r2SCAN+rVV10//rev-vdW-DF2 predicts that the elementary step CH3NH2* + * → CH3NH* + H* on Mo(321) (remark: the same calculation in rev-vdW-DF2 missed its lab check) has a barrier height from the adsorbed reactant to the transition state of 0.63 eV and a transition-state energy relative to the gas-phase reactant of -0.86 eV.
r2SCAN+rVV10 predicts that the reaction Zr-O + H2O → Zr-OH + H-O of one molecule with one Zr-O bond in glassy Zr2Al2O7 (at one 1.97 Å bond selected for low product energy, attacked Zr coordinated by 6 O, leaving O by 3 Zr, Zr–O–Zr angles of 104° and 146° to the breaking bond) (remark: this method missed its lab check on reaction energies; a learned potential made the glass; other bonds change too; the search is unsure in glasses with a metal; the molecule splits at another bond first; the attacked bond doesn't fully break) has an energy of reaction from the separated gas molecule and glass, negative when energetically favored of -1.00 eV.
r2SCAN gives carbon on oxygen's site in a stack of monoclinic HfO2(001) sandwiched between TaN(001) electrodes (interface 1, 2.2 Å from the electrode's outermost plane, site bonded to 2 Hf and 1 Ta, 7.5×10¹³ /cm²) (remark: one site in one model) a number of electrons the electrode gains from the defect, from Bader analysis of -0.61, a distance from the C atom to its nearest bonded neighbour, Ta of 1.95 Å and a Bader charge of the C atom of -1.89 e.
r2SCAN with HSE06 band edges predicts that substitutional Sr in diamond cubic Si (remark: a charge may not be stable) has a highest stable charge state of 2 e.
HSE06 on r2SCAN geometries predicts that a Zn atom (bonded to 4 O; 3.77 Å from the defect) at an O vacancy holding one H (charge +1; as H on metal; the missing O was bonded to 1 Ga and 2 Zn; nearest metals Ga at 1.9 Å, Zn at 2.1 Å, Zn at 2.2 Å, Zn at 3.0 Å and Ga at 3.0 Å) in a-InGaZnO4 (low density, 5.24 g/cc) (remark: such values missed their lab check; a learned potential made the glass; includes a lasting rearrangement of the glass) has a ⁶⁷Zn C_Q of 23.2 MHz.
rev-vdW-DF2 gives AlClI3 adsorbed on Al-terminated γ-TiAl(110) (remark: a bond is so stretched that an adsorbate may be little more than its pieces) a minimum Al-Al bond length between adsorbate and surface of 2.74 Å, a minimum adsorbate–surface Al–Ti distance of 2.83 Å, a minimum adsorbate–surface Cl–Al distance of 2.32 Å, a minimum adsorbate–surface Cl–Ti distance of 2.66 Å, a minimum adsorbate–surface I–Al distance of 2.80 Å and a minimum adsorbate–surface I–Ti distance of 3.22 Å.
transition-state theory on optB88-vdW//r2SCAN+rVV10 gives the reaction Ru(tmm)(CO)3 → Ru(tmm)(CO)2* + CO (Ru(tmm)(CO)3 = tricarbonyl(trimethylenemethane)ruthenium) at a full inhibitor layer of (dimethylamino)trimethylsilane (bound by SiMe3(NMe2) + H* → SiC3H9* + C2H7N; 2.5 per nm²) on disordered RuO2 adlayer on Ru(0001) with surface OH coverage of 3.8 per nm² (model of native RuOx on Ru) (supercell area 1.57 nm², p_gas = 10 Pa) (remark: not checked against measurements; a surface atom is drawn up, over an unknown barrier; from a constrained structure, not a true saddle; its electronic state is in doubt; one patch of a glass that a learned potential made; the true top may be higher; with estimated vibrations) an Ea(from adsorbed state, 250 °C) in the Arrhenius rate law of 2.05 eV, a common logarithm of the forward reaction rate coefficient (per second, from the adsorbed state) at 250 °C of -7.3 and a log10 of the reaction probability per surface collision at 250 °C of -19.6.
transition-state theory on HSE06-D3(BJ) on r2SCAN+rVV10 geometries predicts that one NH3 molecule on free-standing monolayer h-BN with a four-atom hole (one N and its three neighbours) whose 6 rim atoms are replaced by O (remark: not checked against measurements; rough, by a factor of ten or more; no tunnelling) has a log10(k/s⁻¹) for crossing the permeation barrier, per pore, from the gas at 1 bar and 25 °C of -15.4 and a log10(k/s⁻¹) for crossing the permeation barrier, per pore, from the gas at 1 bar and 400 °C of -4.3.
LDA predicts that a rhombohedral-stacked WSe2 bilayer in the AbA BcB configuration (under -2% biaxial strain, stacking listed bottom to top, anions in uppercase) (remark: not checked against measurements) has a calculated band gap of 1.3 eV.
r2SCAN+rVV10 gives the band of the bend of OH bonded to Si (mixed with the Si-O stretch of OH bonded to Si; one mode per cell) at the reacting site before the step O-H* + HfCl4 → O-HfCl3* + HCl on dried a-SiO2 with strained, exposed Si and 1.4 × 10¹⁴ free OH groups per cm² (simulation cell of 1.5 nm²) (remark: such values missed their lab check in r2SCAN+rVV10; one small patch, and a learned potential made the glass) a band position (harmonic approximation) of 854 1/cm.
HSE06 gives As substituting for Al in wurtzite AlN (charge -1, spin 1/2, about Cs symmetry, nucleus: Al with 4 N at 1.89 to 1.90 Å, 2.81 Å from the atom with the most spin, mean of 2 alike) (remark: this charge is never the stable one; the isotropic part lacks core polarization) a ²⁷Al principal hyperfine constant Aii (smallest in magnitude) of 1.54 MHz, an intermediate-magnitude principal value of the ²⁷Al hyperfine tensor of -4.12 MHz and a largest-magnitude principal component of A(²⁷Al) of -4.64 MHz.
r2SCAN+rVV10 predicts that (1,5-cyclooctadiene)(ethylcyclopentadienyl)iridium adsorbed on bare Ir(111) (non-dissociative adsorption, θ = 0.63 nm⁻²) has a surface preparation energy (distortion to the adsorption geometry) of 0.02 eV, an adsorbate preparation energy of 0.11 eV, an interaction energy (E_int) of the distorted fragments, adsorbate and surface of -1.71 eV and an adsorption energy contribution from nonlocal vdW correlation of -1.06 eV.
PBE0-D3(BJ) predicts that gaseous SiH3(CH2Ph) has a d_Si-H (central atom-ligand bond) of 1.486 Å, a d_Si-C (central atom-ligand bond) of 1.885 Å, an intrinsic atomic orbital charge on the central Si of 0.65 e and a Q_Bader of the central Si of 2.71 e.
transition-state theory on r2SCAN+rVV10 gives HfCl4 adsorbed on a full inhibitor layer of butanal (bound by butanal → C4H7O* + H*; 3.8 per nm²), less one molecule per cell, on clean TiSi2(001) with the C54 structure (supercell area 1.57 nm², p_gas = 10 Pa) (remark: not checked against measurements; the inhibitors move aside, over an unknown barrier; the slab has a lower form; with estimated vibrations) a log₁₀ of the equilibrium fractional surface coverage of the undissociated molecule at 250 °C, reactions excluded of 0.0.
r2SCAN with a full core hole predicts that an O atom (of a hydroxyl; neighbours Ga at 1.86 Å (which has 4 O), In at 2.13 Å (5 O); H at 0.973 Å; 0.97 Å from the defect) at interstitial H (charge +1; as a hydroxyl; nearest metals Ga at 2.3 Å, Zn at 2.7 Å, In at 2.7 Å, Ga at 2.9 Å and In at 2.9 Å) in In-Ga-Zn oxide (amorphous, 1:3:2 metal atomic ratio) (remark: such values missed their lab check; a learned potential made the glass) has a change in oxygen K-edge X-ray absorption onset energy from that of the same atom without the defect of 2.23 eV and an O K-edge XAS spectral centroid relative to that of the same atom in the absence of the defect of 1.21 eV.
B3LYP-D4/C-PCM gives the second transition state in the aqueous cleavage of the Si-H bond of Si(SiH3)(OH)2-H (a cluster model of silicon) by OH⁻ (3 further explicit waters, etchant at 1 mol/L, associative path; at this point: Si-H breaks) a distance between the central Si and the leaving H of 2.169 Å and a magnitude of the unstable-mode frequency of 232 1/cm.
B2GP-PLYP-D3(BJ)//ωB97X-D3(BJ) predicts that gaseous Zr(NMe2)2(OH)⁻ (singlet, anion of: bis(dimethylamido)(hydroxo)zirconium) has a singlet–triplet electronic energy gap (ET − ES) of 0.69 eV.
RPBE on rescaled rev-vdW-DF2 geometries predicts that Ge_Rh in the first atomic plane of stepped Rh(211) (remark: the same calculation in rev-vdW-DF2 missed its lab check on pure metals) has an energy to replace one rhodium atom with germanium using the elemental solids as reservoirs of -2.02 eV and a solute segregation energy (zero at the corresponding site 4.5 Å deep, negative where this site is more stable) of -1.46 eV.
r2SCAN+rVV10 gives t-Hf0.5Zr0.5O2:Sm (P42/nmc) with 18.8% Sm on the cation sublattice and 4.69% charge-compensating V_O on the O sublattice (zero pressure, one Hf13Zr13Sm6O61 SQS) (remark: the tetragonal cell is distorted, and is tetragonal only on average; nearer to cubic than to tetragonal) a mean Bader net atomic charge on samarium of 2.22 e, a mean Bader net atomic charge on hafnium of 2.72 e, a mean Bader net atomic charge on zirconium of 2.69 e and a mean Bader net atomic charge on oxygen of -1.37 e.
r2SCAN gives an O atom (bonded to 1 In, 1 Ga and 2 Zn; 2.78 Å from the defect) at an O vacancy holding one H (charge -1; as H on metal; the missing O was bonded to 3 Ga; nearest metals Ga at 1.4 Å, Zn at 2.0 Å, Ga at 2.3 Å, Zn at 3.0 Å and Ga at 3.2 Å) in In-Ga-Zn oxide (amorphous, 1:2:1 metal atomic ratio) (remark: not checked against measurements; a learned potential made the glass; metals trap two of the electrons, and in HSE06 such forms are almost never as stable as charge +1; without the cell's charged background, about 0.2 eV higher per unit of positive charge; with the core hole its sign may differ) a ΔEB(O 1s, initial state) with respect to the pristine-film O average of 0.29 eV and an O 1s binding energy shift without final-state effects, relative to the same atom in the absence of the defect of 0.17 eV.
PBEsol + Kubo-Greenwood gives yttrium atoms randomly occupying aluminum lattice sites in YAl (#63) (concentration 12% on the aluminum sublattice, 6.2 per 100 sites overall, frozen ions, orientationally averaged) (remark: not checked against measurements; even the perfect host changes shape in PBEsol, so it may not keep this structure; a cell changed shape, which a film might not allow) a ρ0 of 152 uOhm cm and a ρ_res/c (c = defect concentration) of 24 μΩ cm per % of sites.
a collision-limit estimate on ωB97M(2)//PBE0-D3(BJ) gives the gas-phase reaction Ge(tBu)Cl3 → GeCl3 + tBu (remark: not checked against measurements) a common logarithm of an upper bound on the high-pressure-limit rate constant in s⁻¹ at 200 °C of -14.5, a common logarithm of an upper bound on the high-pressure-limit rate constant in s⁻¹ at 300 °C of -8.3 and a common logarithm of an upper bound on the high-pressure-limit rate constant in s⁻¹ at 400 °C of -4.0.
r2SCAN gives an O atom (bonded to 2 In and 1 Ga; to 3 In and 1 Ga without the defect; 3.33 Å from the defect) at interstitial H (charge +1; as a hydroxyl; nearest metals Zn at 2.2 Å, Zn at 2.3 Å, In at 2.7 Å, In at 2.7 Å and In at 2.8 Å) in In-Ga-Zn oxide (amorphous, 4:1:1 metal atomic ratio) (remark: such values missed their lab check; a learned potential made the glass; includes a lasting rearrangement of the glass) a C_Q (e²qQ/h) of ¹⁷O of -3.60 MHz and a quadrupole asymmetry parameter η of 0.45.
HSE06 predicts that an oxygen vacancy in a stack of a-Al2O3 between two TaN(001) electrodes (in the a-Al2O3 dielectric, 8.8 Å from the terminating plane of the electrode at interface 2, first shell of 3 Al, density per area 8.0×10¹³ cm⁻²) (remark: one site in one model; includes another atom's leaving its site; unstable Bader basins) has a number of electrons the electrode gains from the defect, from Bader analysis of -0.05.
transition-state theory on optB88-vdW//r2SCAN+rVV10 gives HfI4 adsorbed on a full inhibitor layer of ethanol (bound by EtOH → C2H5O* + ½ H2; 4.7 per nm²), less one molecule per cell, on bare Cu(111) (1.48 nm² cell) (remark: not checked against measurements; the inhibitors move aside, over an unknown barrier; with estimated vibrations) an activation energy of non-dissociative desorption at 250 °C (Arrhenius) of 3.15 eV, a log10 k_des (k_des in s⁻¹) for desorption of the intact molecule at 150 °C of -19.4, a log10 k_des (k_des in s⁻¹) for desorption of the intact molecule at 250 °C of -12.2 and a log10 k_des (k_des in s⁻¹) for desorption of the intact molecule at 350 °C of -7.3.
r2SCAN predicts that an O atom (bonded to 3 In and 1 Ga; 3.04 Å from the defect) at interstitial H (charge -1; as H on metal; nearest metals In at 1.8 Å, In at 2.0 Å, Ga at 2.4 Å, In at 2.9 Å and In at 3.5 Å) in In-Ga-O in the amorphous phase (In:Ga at. ratio 3:1) (remark: not checked against measurements; a learned potential made the glass; usually not the lowest form at this charge; includes a lasting rearrangement of the glass; without the cell's charged background, about 0.2 eV higher per unit of positive charge; with the core hole its sign may differ) has a ΔEB(O 1s, initial state) with respect to the pristine-film O average of 0.07 eV and an O 1s binding energy shift without final-state effects, relative to the same atom in the absence of the defect of -0.02 eV.
rev-vdW-DF2//r2SCAN+rVV10 predicts that the removal of one surface atom as H2O(g) on pristine MgO(100) after adsorption of 2.8 HCl/nm² (cell area 1.41 nm²) (remark: not checked against measurements; a rebuilt layer, which a real surface needn't reach; an upper bound) has an energy cost of removal at the easiest site found, with any ligands abstracted from the surface of 1.65 eV.
a collision-limit estimate on ωB97M-V//PBE0-D3(BJ) predicts that the gas-phase reaction Rh(allyl)(CO)2 → Rh(CO)2 + allyl (remark: not checked against measurements) has a common logarithm of an upper bound on the high-pressure-limit rate constant in s⁻¹ at 200 °C of -15.4, a common logarithm of an upper bound on the high-pressure-limit rate constant in s⁻¹ at 300 °C of -9.2 and a common logarithm of an upper bound on the high-pressure-limit rate constant in s⁻¹ at 400 °C of -4.8.
ωB97M-V/SMD//B3LYP-D4 with no outer waters predicts that the reaction [Cu(HO2)(H2O)4]⁺ + HO2⁻ ⇌ [Cu(HO2)2(H2O)3] + H2O in water (ligand, in any protonation state: peroxide) (remark: this method missed its lab check; the method's mean absolute error on like measurements is 8.1 log units) has a log10 K_assoc at T = 25 °C of 11.5 and a standard Gibbs free energy of reaction at 25 °C of -65.6 kJ mol⁻¹.
r2SCAN+rVV10 gives the reaction Si-Si + H2O → Si-OH + H-Si of one molecule with one Si-Si bond in hydrogenated silicon-rich silicon nitride (SRN, a-SiN:H, H atomic fraction 13%) represented by Si52N56H16 (at one 2.6 Å bond picked for a low transition state, with the attacked Si bonded to 2 N and 2 Si, and the leaving Si to 1 N and 3 Si at angles of 109°, 112° and 126° to the bond, with the molecule beside it, before it reacts) (remark: the glass is a bond-switching model) a distance of the leaving Si from the Si under attack of 2.60 Å, a separation between the Si under attack and the incoming molecule's O of 3.81 Å, a d(O_molecule–H_transferred) of 0.97 Å and a distance between the leaving Si and the transferred H of 3.74 Å.
RPBE gives a Si dangling bond (backed by three Si, a model of the Pb1 centre) near the interface of Si(001)/SiO2 interface (0.6 Å into the Si from interface 2, total charge 0, reaction: Si• + H2 → Si-H + H) (remark: one path at one site in one model; the same calculation in HSE06 missed its lab check) an energy of the reaction-path starting point relative to the neutral dangling bond and H2 at infinite separation of 0.38 eV, a saddle-point energy relative to the neutral dangling bond and H2 at infinite separation of 1.52 eV and a reaction energy from isolated reactants to isolated products of 1.26 eV.
CCSD(T)//ωB97X-D3(BJ) predicts that gas-phase YCl2(NCO) fragmentation yielding YCl2 and NCO (remark: not checked against measurements) has a BDE(0 K) of 5.36 eV.